{"compound": "AlSiCN", "space_group": "Pmc21", "method": "r²SCAN", "shear modulus [GPa]": 151, "Young's modulus [GPa]": 366}
{"compound": "Mg3Au2In", "space_group": "Pmc21, orthorhombic", "method": "r²SCAN", "shear modulus [GPa]": 19, "Young's modulus [GPa]": 52}
{"compound": "La3Te", "space_group": "Pnma, orthorhombic", "method": "r²SCAN", "shear modulus [GPa]": 15, "Young's modulus [GPa]": 39}
{"compound": "Ag4Au4Sn", "space_group": "I4/mmm", "method": "r2SCAN+rVV10", "shear modulus [GPa]": 24, "Young's modulus [GPa]": 68}
{"compound": "MgTaIr2", "space_group": "I4/mmm", "method": "r²SCAN", "shear modulus [GPa]": 123, "Young's modulus [GPa]": 315}
{"compound": "clinopyroxene manganese metagermanate", "method": "r2SCAN+U", "shear modulus [GPa]": 51, "Young's modulus [GPa]": 133}
{"compound": "Cs2Se", "space_group": "Pnma", "method": "r2SCAN+rVV10", "shear modulus [GPa]": 6, "Young's modulus [GPa]": 15}
{"compound": "ordered MgSiAs1.5P0.5", "space_group": "C2, monoclinic", "method": "r2SCAN+rVV10", "shear modulus [GPa]": 33, "Young's modulus [GPa]": 85}